Calculated properties

| Formula | Method | Remark | Result |
|---|---|---|---|
| AlH3Cl* + MoO2Cl* → MoHO2Cl* + AlH2Cl* on Mo(110) | harmonic transition-state theory on RPBE//rev-vdW-DF2 | a bond is so stretched that an adsorbate may be little more than its pieces; the barrier may be far too high, as the path may not begin at the reactant's lowest pose; the path may not begin at the reactant's pose; only an estimate, as no saddle converged | log10 of the forward rate constant in site⁻¹ s⁻¹ at 200 °C and unit coverages 2.4; log10 of the forward rate constant in site⁻¹ s⁻¹ at 300 °C and unit coverages 4.2; log10 of the forward rate constant in site⁻¹ s⁻¹ at 400 °C and unit coverages 5.5 |
| CH3NH* → CH3N* + H* on Ru(10-11) | harmonic transition-state theory on rev-vdW-DF2 | this method missed its lab check on barriers | log10 of the forward rate constant in s⁻¹ at 200 °C 7.8; log10 of the forward rate constant in s⁻¹ at 300 °C 8.8; log10 of the forward rate constant in s⁻¹ at 400 °C 9.6; log10 of the reverse rate constant in s⁻¹ at 300 °C, per site at unit coverages 0.5 |